Calculated properties

2H-MoS2 (P63/mmc), O on S's site next to O on S's site, 2H polytype, at the measured lattice, charge 0, atom: S with 3 Mo at 2.39 to 2.41 Å, 5.5 Å from the defect by HSE06 ΔSCF on r2SCAN geometries (remark: such values missed their lab check, which had only other elements) → core-level S 2p binding-energy shift (relative to the perfect crystal) 0.06 eV
2H-WS₂ (P6₃/mmc), substitutional chlorine impurity at the sulfur site (Cl_S), 2H polytype, at the measured lattice, charge +1, atom: S with 3 W at 2.40 Å, 3.2 Å from the defect by HSE06 ΔSCF on r2SCAN geometries (remark: such values missed their lab check, which had only other elements) → core-level S 2p binding-energy shift (relative to the perfect crystal) 0.55 eV
4H-SiC, substitutional sulfur impurity at the silicon site (S_Si), 4H polytype, charge +2, on the Si site with 4 C at 1.88 to 1.89 Å, atom: S with 4 C at 1.80 Å, part of the defect by PBEsol ΔSCF on r2SCAN geometries (remark: such values missed their lab check, which had only other elements) → core-level S 2p binding-energy shift (relative to S on C's site at charge +2) 3.00 eV
Si-I, substitutional antimony paired with substitutional sulfur (Sb_Si–S_Si), charge +1, atom: S with 3 Si at 2.29 Å, part of the defect by PBEsol ΔSCF on r2SCAN geometries (remark: such values missed their lab check, which had only other elements; one k-point can split like atoms by about 0.3 eV; less sure, as charge may have moved towards the hole) → core-level S 2p binding-energy shift (relative to S on Si's site at charge 0) 0.12 eV